Calculated properties

When BeCN2 (Pna21) is calculated with r2SCAN+rVV10, the cell volume per atom is 6.1 A^3/atom.
We ran r2SCAN+U on Mn2V3F12 (C2) and found that its cell volume per atom is 12.6 A^3/atom.